DFT results

At the RPA@r2SCAN level, cubic Au-Ag compound AuAg in Pm-3m, no. 221 shows a structural energy difference relative to the I41/amd form of 49.57 meV/atom.